Simulation summary

methylated amorphous SiO$_{2}$ with 2.8 × 10¹⁴ Si-CH$_{3}$/cm² and 1.4 × 10¹⁴ OH/cm² (SiOCH model), reaction O-[C3H9Si]* + TaCl5 → O-TaCl4* + [C3H9Si]Cl at a full inhibitor layer of (dimethylamino)trimethylsilane (bound by SiMe3(NMe2) + H* → SiC3H9* + C2H7N; 0.7 per nm²), 1.45 nm² of surface per supercell by r2SCAN+rVV10 (remark: one patch of a glass that a learned potential made; the slab may have a lower form) -> d$_{TS}$(Si–Cl), reacting atoms 2.51 Å, d$_{TS}$(Ta–O), reacting atoms 2.13 Å, d$_{TS}$(Si–O), reacting atoms 2.31 Å, d$_{TS}$(Ta–Cl), reacting atoms 2.43 Å
amorphous HfO$_{2}$ film surface with an areal OH density of 6.7/nm², reaction O-[C4H12NSi]* + HfCp2Cl2 → O-Hf(C5H5)2Cl* + [C4H12NSi]Cl (HfCp2Cl2 = dichlorobis(cyclopentadienyl)hafnium) at a full inhibitor layer of bis(dimethylamino)dimethylsilane (bound by SiMe2(NMe2)2 + H* → SiC4H12N* + C2H7N; 1.7 per nm²), less one molecule per cell,, 1.19 nm² of surface per supercell by r2SCAN+rVV10 (remark: an unconfirmed saddle; one patch of a glass that a learned potential made) -> d$_{TS}$(Si–Cl), reacting atoms 2.16 Å, d$_{TS}$(Hf–O), reacting atoms 2.02 Å, d$_{TS}$(Si–O), reacting atoms 2.16 Å, d$_{TS}$(Hf–Cl), reacting atoms 3.15 Å
amorphous Ta$_{2}$O$_{5}$ film surface with an areal OH density of 4.7/nm², reaction O-[C4H12NSi]* + HfCl4 → O-HfCl3* + [C4H12NSi]Cl at a full inhibitor layer of bis(dimethylamino)dimethylsilane (bound by SiMe2(NMe2)2 + H* → SiC4H12N* + C2H7N; 3.1 per nm²), 1.27 nm² of surface per supercell by r2SCAN+rVV10 (remark: one patch of a glass that a learned potential made; the slab has a lower form) -> d$_{TS}$(Si–Cl), reacting atoms 2.18 Å, d$_{TS}$(Hf–O), reacting atoms 2.09 Å, d$_{TS}$(Si–O), reacting atoms 1.94 Å, d$_{TS}$(Hf–Cl), reacting atoms 2.63 Å